{"compound": "TaNb2CN2", "space_group": "Imm2", "system": "Hf substituting for Nb (site 2 of 2), under +1.5% of biaxial strain in the (001) plane (on the ordered crystal's own axes), 25% Hf", "method": "DFT-r2SCAN", "near-Fermi-level density of states (DOS, window half-width ≈ 0.4 eV) [states/eV per atom]": 0.336}
{"compound": "Al3Ga2InP6", "space_group": "P31m, trigonal", "method": "GFN1-xTB (tight binding)", "atomic volume [Å3/atom]": 22.4}
{"compound": "(001) MnP-type chromium monophosphide surface", "system": "5.9 Å film", "method": "DFT-PBEsol", "remark": "doubtful", "near-Fermi-level density of states (DOS, window half-width ≈ 0.2 eV) [states/eV per atom]": 1.265}
{"compound": "Sb2Ge3O9", "space_group": "P63/m", "system": "sheet, 1 layer", "method": "DFT (LDA)", "cleaving energy [J/m²]": 0.79}
{"compound": "Bi3SbTe6", "space_group": "P1, triclinic", "system": "neutral Te-site vacancy (V(Te)) (site 2 of 6), 30-atom cell, from the pure elements", "method": "r2SCAN+D3(BJ)", "defect formation enthalpy ΔHf [eV]": 2.04}
{"compound": "HgCuBa2S4", "space_group": "P4/mmm, tetragonal", "system": "neutral Hg-site vacancy (V(Hg)), 32-atom cell, from the pure elements", "method": "r2SCAN+D3(BJ)", "defect formation enthalpy ΔHf [eV]": 1.57}
{"compound": "(110) tetragonal ZnNi surface", "system": "5.7 Å film", "method": "DFT-PBEsol", "average distance from each atom to its closest neighbor [Å]": 2.433, "film thickness measured between the outermost atomic centers [Å]": 3.928, "minimum atomic pair distance r_min [Å]": 2.381}
{"compound": "Nb2ScYO8", "space_group": "P2, monoclinic", "method": "DFT-r2SCAN", "calculated band gap Eg [eV]": 3.83}